Simulation summary

monoclinic hafnia, interstitial tungsten atom, charge +3, spin 1/2, about C1 symmetry, nucleus: O with 1 W at 2.03 Å and 3 Hf at 2.14 to 2.22 Å, 2.03 Å from the atom with the most spin | r²SCAN on HSE06 geometries | electric quadrupole interaction constant eQV_zz/h of O-17 -2.56 MHz | Voronoi spin population of the atom 0.036 electrons
quartz (silicon dioxide) (space group P3_221), defect pair of an oxygen vacancy defect and tin at the silicon position, charge -1, spin 1/2, about C1 symmetry, nucleus: O with 1 Si at 1.58 Å and 1 Sn at 2.02 Å, 2.02 Å from the atom with the most spin | r²SCAN on HSE06 geometries | electric quadrupole interaction constant eQV_zz/h of O-17 -4.16 MHz | Voronoi spin population of the atom 0.026 electrons